| formula | theory | result |
|---|---|---|
| GaAs(100) on a CaCN$_{2}$(01-12) substrate | r2SCAN+rVV10 with HSE06 band edges | valence band offset (GaAs relative to CaCN$_{2}$) 2.20 eV; conduction band offset (GaAs relative to CaCN$_{2}$) -1.35 eV |
| Th$_{2}$N$_{2}$Te(102) on a Ba$_{2}$NF(10-14) substrate | r2SCAN+rVV10 with HSE06 band edges | valence band offset (Th$_{2}$N$_{2}$Te relative to Ba$_{2}$NF) 0.707 eV; conduction band offset (Th$_{2}$N$_{2}$Te relative to Ba$_{2}$NF) 0.914 eV |
| Fm-3m NaCl(100) on Fm-3m CaO(100) | r2SCAN+rVV10 with HSE06 band edges | valence band offset (NaCl relative to CaO) -1.85 eV; conduction band offset (NaCl relative to CaO) -0.473 eV |
| MgCl$_{2}$(0001) on a SbI$_{3}$(0001) substrate, lattice match 2 | r2SCAN+rVV10 with HSE06 band edges | valence band offset (MgCl$_{2}$ relative to SbI$_{3}$) -2.69 eV; conduction band offset (MgCl$_{2}$ relative to SbI$_{3}$) 2.13 eV |